DFT results

* anti-ThCr2Si2-type La<sub>2</sub>BiO<sub>2</sub>, substitutional Sc on the La site (ScLa), 1 out of 10: r2SCAN+rVV10 electronic density of states near the Fermi level (within about 0.4 eV) 0.165 states/eV per atom
* LiIrPb<sub>2</sub>O<sub>6</sub> (lithium iridium lead oxide) in No. 146, substitutional Bi on the Pb site (BiPb) (site 2 of 2), 1 out of 8: r2SCAN+SOC electronic density of states near the Fermi level (within about 0.4 eV) 0.341 states/eV per atom
* Mg<sub>5</sub>Ga<sub>2</sub> (pentamagnesium digallide) in No. 15: r2SCAN electronic density of states near the Fermi level (within about 0.4 eV) 0.304 states/eV per atom
* La-Ag-Sn compound La<sub>2</sub>Ag<sub>2</sub>Sn<sub>3</sub> in No. 11: LDA electronic density of states near the Fermi level (within about 0.4 eV) 0.314 states/eV per atom
* Sc<sub>3</sub>GaO (scandium gallium oxide) in No. 194, (10-10) surface plane, t<sub>film</sub> = 15.8 Å: r2SCAN E<sub>surf</sub> 1.33 J/m²
* Y-Ir compound Y<sub>5</sub>Ir<sub>2</sub> in No. 15, (001) surface plane, t<sub>film</sub> = 7.1 Å: PBEsol E<sub>surf</sub> 1.28 J/m²
* Pd5Zn in P-62m, (10-10) surface, 16.3 Å film: HSE06 (remark: doubtful: it includes the strain energy of another functional's geometry) E<sub>surf</sub> 1.57 J/m²
* HfZr<sub>2</sub>TiSi<sub>8</sub> (hafnium zirconium titanium silicide) in No. 38: mBEEF electronic density of states near the Fermi level (within about 0.4 eV) 0.273 states/eV per atom